Task: estimate the scalar-relativistic r²SCAN result for an isolated pair of neutral Ar and Rb atoms (lowest electronic state found, relative to the separate atoms) (remark: not checked against measurements).
Answer: interaction energy ΔE_int at 1.8 Å 10.66 eV, interaction energy ΔE_int at 2 Å 5.565 eV, interaction energy ΔE_int at 2.2 Å 2.844 eV, interaction energy ΔE_int at 2.4 Å 1.430 eV, interaction energy ΔE_int at 2.6 Å 0.714 eV and interaction energy ΔE_int at 2.8 Å 0.360 eV

Q: What does RPBE give for the bcc Mo(110) / Sc-terminated C15 Al2Sc(111) junction (listed from the bottom up, matched at 14:4 surface cells, strained by up to 1.9%, close-packed rows parallel) (remark: the same calculation in r2SCAN missed its lab check; an idealized interface)?
A: The Wad of the Mo/Al2Sc interface with Mo below is 2.63 J/m2.

Q: What does r²SCAN+rVV10 give for the reaction Si-H + HF → Si-F + H2 of one molecule with one Si-H bond in a-SiN:H with 20 at.% H (Si44N62H26 model) (mean from a sample of 3 typical bonds) (remark: this method missed its lab check on reaction energies; the glass is a bond-switching model)?
A: The net reaction energy (zero at infinitely separated molecule and glass, byproduct evolved as free gas, exothermic negative) is -1.50 eV.

Task: estimate the DFT-r2SCAN result for Si-site S at the coincidence heterointerface of CoSi2(111) (Si termination) with TaN(0001) (WC prototype, N termination) (Si-site substitutional solute 2.0 Å off the interface plane, 1 solute per 0.86 nm², 7:12 surface-cell ratio, 10.9° in-plane rotation, TaN under -2.2% and -2.2% strain) (remark: not checked against measurements; an idealized interface, with no sites tried inside the TaN; a lower structure may exist; the clean interface may be only metastable).
Answer: E_seg relative to a substitutional site in bulk CoSi2 (negative if bound) -0.64 eV

Task: estimate the PBEsol ΔSCF on r²SCAN geometries result for O(i) in cubic diamond (C) (charge 0, atom: C with 4 C at 1.46 to 1.55 Å, 3.2 Å from the defect) (remark: such values missed their lab check).
Answer: C 1s core-level shift relative to the perfect crystal -0.25 eV

Q: What does HSE06 at r²SCAN's lattice give for N on O's site next to Y on Hf's site in monoclinic HfO2 (P21/c) (charge +4, at a 3-fold site of O, C1 symmetry, local vibrational mode: the highest of 3, mainly a stretch of O-N) (remark: its lab check passed, but had no case like this)?
A: The wave number within the harmonic approximation is 1475 1/cm.

Q: What does DFT-r2SCAN give for the 24 In atoms in low-density amorphous InGaZnO4 (4.75 g/cm³) (undefected host, quenched structure no. 5) (remark: not checked against measurements; a learned potential made the glass)?
A: The average initial-state chemical shift in In 1s binding energy for the 21 sites that are 5-fold coordinated by oxygen, referenced to the mean over all indium sites is 0.02 eV and the average initial-state chemical shift in In 1s binding energy for the 3 sites that are 6-fold coordinated by oxygen, referenced to the mean over all indium sites is -0.14 eV.

Task: estimate the harmonic transition-state theory on r²SCAN+rVV10//rev-vdW-DF2 result for WO2(a) → WO(a) + O(a) on the W(110) facet (remark: the same calculation in rev-vdW-DF2 missed its lab check on barriers).
Answer: 200 °C forward rate constant, log10(k/s⁻¹) 4.0, 300 °C forward rate constant, log10(k/s⁻¹) 5.5, 400 °C forward rate constant, log10(k/s⁻¹) 6.6, log10 kb (s⁻¹ per site, unit coverages) at 300 °C 6.9 and reactive sticking coefficient at 300 °C (log10) 0.0

Q: What does scalar-relativistic r²SCAN give for an isolated pair of neutral H and C atoms (lowest electronic state found, classical scattering by the repulsive part of the potential, H striking C at rest, by laboratory energy) (remark: not checked against measurements)?
A: The nuclear stopping cross section at 108 eV is 5.78 eV Å², the nuclear stopping cross section at 325 eV is 5.94 eV Å² and the nuclear stopping cross section at 1084 eV is 4.32 eV Å².

Q: What does CCSD(T)//ωB97X-D3(BJ) give for electron ionization of gaseous Ba(OH)2 with neutral loss of Ba(OH) to leave OH⁺ and 2 free electrons (remark: not checked against measurements)?
A: The thermochemical threshold at 0 K is 17.43 eV.

Q: What does DFT-HSE06 give for interstitial H near the interface of Si4O5N2 on Si(001) (2.5 Å into the Si from interface 2, bonded to 2 Si at charge +1, bonded to 1 Si at charge -1) (remark: one site in one model; a metastable level; its depth differs with its charge; this method missed its lab check; includes rebonding)?
A: The vertical charge transition level above the Si VBM (charge -1 → 0) is 0.37 eV, the Franck-Condon relaxation energy in charge state 0 after the vertical transition from -1 is 0.27 eV and the mass-weighted atomic displacement on charge capture or emission, ΔQ (0/-1) is 6.1 amu^½ Å.

Task: estimate the r²SCAN-D4//ωB97X-D3(BJ) result for the gas-phase dissociation P(tBu)Cl2 → P(tBu)Cl + Cl (remark: not checked against measurements).
Answer: ΔE_diss(0 K) 3.43 eV